Simulation summary

[r2SCAN+rVV10 on rev-vdW-DF2 geometries] adsorbate-free monoclinic HfO₂(001) surface, ordered monolayer of the carboxylic acid C12H22O2 (R-COOH → RCOO* + H*, R = undec-10-enyl, H* on a surface anion), 2.53 molecules per nm², 2 per cell (remark: this kind of calculation missed its lab check; such changes were mostly too negative; the surface may rebuild to a lower form; includes a rearrangement of the surface): work function shift ΔΦ on coating (vacuum-level step, excluding band bending) = -1.49 eV